DFT results

r²SCAN predicts that tetragonal Cs2NaTaSe4 in I-42m has a static εr of 7. GGA-PBEsol predicts that monoclinic LaCN2I in P21/m has a static εr of 15. r²SCAN predicts that monoclinic ordered Rb2Se0.5S2.5 in Cm has a static εr of 7. r²SCAN gives monoclinic ordered Mg0.5Cd0.25Zn0.25O in Cm (-0.5% equibiaxial strain in (001)) a static εr of 8.